Calculated properties

Crystal	Theory	Remark	Reaction threshold energy from thermochemistry at 0 K [eV]
Br-loss channel forming TeOBr⁻ in DEA to gaseous TeOBr2	PBE0-D3(BJ)//ωB97X-D3(BJ)	not checked against measurements; a ground state's spin is unsure	-0.07